First-principles data

[DFT (PBE)] zinc germanium nitride (R3m, No. 160), (112̄0) facet, 8.0 Å thick layer: electron affinity = 5.07 eV